Formula  Symmetry  Case  Functional  Remark  Result
Co4CuRhAl2  Cmmm  -  rMS-RPBEl  doubtful: it includes the strain energy of another functional's geometry  formation enthalpy -0.22 eV/atom
mercury nitride HgN6  P21/c  -  rev-vdW-DF2  -  mean atomic volume 16.5 Å^3/atom
magnesium mercury lead phosphide MgHgPb2P4  I-4  -  MS-PBEl  -  formation enthalpy 0.04 eV/atom
Pd2Ni2Al  I4/mmm  -  PET-OMat-S (machine-learned potential)  -  isotropic shear modulus μ (Hill approximation) 33.04 GPa; Hill-averaged Young's modulus 93.01 GPa; C11 172.9 GPa; C12 171.8 GPa; C13 156.5 GPa; C33 190.2 GPa
ZrNbZn6 intermetallic  Amm2  -  HSE06  doubtful: it includes the strain energy of another functional's geometry  formation enthalpy -0.21 eV/atom
vanadium niobium oxide VNbO4  C2/c  -  PBEsol  -  D(E) averaged from about 0.4 eV below to about 0.4 eV above E_F 0.480 states/eV per atom; spin polarization around the Fermi energy 67.09 %; highest spin moment of any atom 1.547 μB; E − E(P-421m) 70.83 meV per atom
Ba2MnNiAs2N  P1  spins parallel  HSE06  -  D(E) averaged from about 0.4 eV below to about 0.4 eV above E_F 0.133 states/eV per atom; spin polarization around the Fermi energy 98.88 %; highest spin moment of any atom 2.679 μB
tantalum tungsten germanide TaWGe  P-62m  -  PBEsol  -  D(E) averaged from about 0.2 eV below to about 0.2 eV above E_F 0.339 states/eV per atom
tantalum aluminum carbide Ta5AlC2  P-6m2  -  PET-OMAD-S (machine-learned potential)  -  C44 29.04 GPa; isotropic Poisson ratio (VRH) 0.390; longitudinal acoustic velocity (polycrystalline average) 4.406 km s⁻¹; shear sound speed (polycrystalline) 1.870 km s⁻¹; Debye temperature from elastic constants 258.1 K
sodium lithium calcium chloride NaLiCa2Cl6  R3  -  HSE06  -  mean atomic volume 25.2 Å^3/atom
ordered WGe0.75Si1.25  Cm  +3.6% biaxial strain in the (010) plane  r2SCAN  -  mean atomic volume 14.9 Å^3/atom
magnesium vanadium oxide Mg4VO5  I4/m  spins up-up-down  PBEsol  -  magnetic moment per atom 0.10 μB per atom